Simulation summary

Crystal & Space group & Method & Enthalpy of formation [eV per atom] \\
\hline
ordered BaTe0.75S0.25 & Pm-3m, #221 & revPBE & -1.97 \\
PtCu2Al & Fm-3m & DFT (PBEsol) & -0.36 \\
Ti2VCN2 & I4/mmm, #139 & PET-MAD-S 1.6 (machine-learned potential) & -1.52 \\
VMn & Pm-3m & DFT (PBEsol) & -0.33 \\